Computed values

polar o-HfO$_2$ co-doped with cation-site Al (6.25%) and anion-site F (3.12%), zero external stress, one Hf$_{30}$Al$_2$O$_{62}$F$_2$ SQS supercell, one domain, index 1 for the long axis and 3 for the polar axis, pointing along P relative to fluorite; LDA (remark: not checked against measurements); e33: -1.66 C m⁻²; e31: -1.83 C m⁻²; e32: -1.34 C m⁻²; e15: -0.70 C m⁻²; e24: 0.58 C m⁻²